Within r2SCAN+rVV10//rev-vdW-DF2, AlClI2 adsorbed on Al-terminated Al3Ta(110) (remark: the same calculation in rev-vdW-DF2 missed its lab check on binding energies) is found to have a harmonic Gibbs free energy of adsorption at 10 Pa and 200 °C of -1.29 eV, a harmonic Gibbs free energy of adsorption at 10 Pa and 300 °C of -1.02 eV and a harmonic Gibbs free energy of adsorption at 10 Pa and 400 °C of -0.75 eV.

Within optB88-vdW//rev-vdW-DF2, SiH3Cl* → SiH2Cl* + H* on the Si-terminated NiSi2(111) surface (remark: the same calculation in rev-vdW-DF2 missed its lab check) is found to have an energy barrier for the surface reaction from the adsorbed initial state of 0.57 eV and an E_TS relative to the gas-phase reactant of 0.21 eV.

The reaction O-H* + Hf(NMe2)4 → O-Hf(NMe2)3* + HNMe2 (Hf(NMe2)4 = tetrakis(dimethylamido)hafnium) at a full inhibitor layer of trimethoxy(propyl)silane (bound by Si(nPr)(OMe)3 + H* → SiC5H13O2* + CH4O; 2.5 per nm²), less one molecule per cell, on a-HfO2 with an OH site density of 6.7 sites/nm² (1.19 nm² supercell, gas pressure 10 Pa) was studied in transition-state theory on HSE06-D3(BJ)//r2SCAN+rVV10 (remark: not checked against measurements; from a constrained structure, not a true saddle; one patch of a glass that a learned potential made; the top may be a constrained point on the way into the layer; with estimated vibrations), where its log10 of the net rate per site in s⁻¹ at 150 °C, ignoring competing reactions equals -7.3, its log10 of the net rate per site in s⁻¹ at 250 °C, ignoring competing reactions equals -7.4 and its log10 of the net rate per site in s⁻¹ at 350 °C, ignoring competing reactions equals -7.4.

t-ZrO2:Gd (P42/nmc) with 6.25% Gd on the cation sublattice and 1.56% charge-compensating V_O on the O sublattice (coherent with the (001) plane of the polar phase at -1% biaxial strain, in its own most stable orientation, one SQS supercell (Zr30Gd2O63)) was studied in r²SCAN (remark: not checked against measurements), where its short lattice constant of the pseudocubic cell equals 5.048 Å, its intermediate axis length of the pseudocubic unit cell equals 5.135 Å and its largest pseudocubic lattice parameter equals 5.239 Å.

Within r2SCAN + Landauer transport, the Σ25 (430)[001] symmetric tilt grain boundary in CsCl-type RuAl (remark: this method missed its lab check on pure metals' clean boundaries; may depend on the cell's size) is found to have a spin-up resistance-area product of 1.75 fΩ m² and a spin-down RA product of 1.65 fΩ m².

Within PBEsol ΔSCF on r2SCAN geometries, Hf incorporated on the Si sublattice (Hf_Si) in quartz (silica) (P3_221) (charge 0, atom: Si with 4 O at 1.60 to 1.62 Å, 3.3 Å from the defect) (remark: such values missed their lab check; the frozen core may make Si's shifts 10 to 20% too large) is found to have a Si 2p core-level shift (CLS) referenced to the ideal bulk crystal of -0.33 eV.

a +2 charged peroxide defect (self-trapped holes) in amorphous indium gallium zinc oxide (In:Ga:Zn = 1:1:4) (on atoms within a few Å of an O site at the VBM, initial O–Zn bond lengths 1.90, 2.00, 2.04 and 2.05 Å) was studied in HSE06 (remark: a learned potential made the glass; not checked against measurements, and a related check on crystals missed; one site in one model; includes a lasting rearrangement of the glass), where its (0/2+) charge transition level below the CBM equals 1.61 eV and its (0/2+) charge transition level above the VBM equals 0.77 eV.

the gas-phase reaction CH3CH(OH)CH2NCH2 → CH3CH(CH2)OH + CH2N was studied in optB88-vdW//PBE0-D3(BJ) (remark: not checked against measurements), where its reaction enthalpy at 298 K equals 305.0 kJ mol⁻¹.

Within HSE06 on r2SCAN+rVV10 geometries, anatase TiO2 with 2 Y for Ti and 2 interstitial Li in 8 formula units (lowest arrangement found, stress-free) (remark: the same calculation in r2SCAN+rVV10 missed its lab check; the anatase cell is partly reconstructed; these methods wrongly put other TiO2 phases below rutile) is found to have a total-energy difference (this phase minus rutile) of -86.0 meV per formula unit.

Within LAK + Boltzmann transport with a constant mean free path, orthorhombic NaBa2O (Cmme) (relaxed using the r2SCAN functional, a the shortest axis and b the longest) (remark: the same calculation in r2SCAN missed its lab check; without dispersion, so weakly bound layers or chains may lie too far apart) is found to have an ordinary Hall coefficient for B ∥ a and ω_cτ ≪ 1 at 295 K (R_H < 0 for electrons) of 5.56 ×10⁻¹⁰ m³/C, an ordinary Hall coefficient for B ∥ b and ω_cτ ≪ 1 at 295 K (R_H < 0 for electrons) of -4.15 ×10⁻¹⁰ m³/C, a low-field ordinary R_H (295 K, H ∥ c) of -4.89 ×10⁻¹⁰ m³/C and an ordinary Hall coefficient R_0 in the weak-field limit at 295 K, averaged over directions (negative for electron-like carriers) of -1.16 ×10⁻¹⁰ m³/C.

Within optB88-vdW//r2SCAN+rVV10, the reaction N-H* + PCl3 → N-PCl2* + HCl on amorphous Si3N4 with 4.3 NH2 and 4.3 NH per nm² (1.16 nm² cell) (remark: r2SCAN+rVV10 missed its lab check on barriers; its edge-sharing tetrahedra may be unusually reactive; one patch of a glass that a learned potential made; the slab has a lower form) is found to have an E_TS − E(separated reactants) of -0.59 eV.

an N vacancy near the SiO2/Si3N4 interface (5.8 Å into a-Si3N4 from interface 1, 3 Si neighbors (E_F = E_VBM of a-Si3N4, μ set by N2 molecules)) was studied in HSE06 (remark: one site in one model; includes a wider rearrangement of the stack; probably a metastable form; not checked against measurements), where its formation energy of the -2 charge state equals 9.91 eV.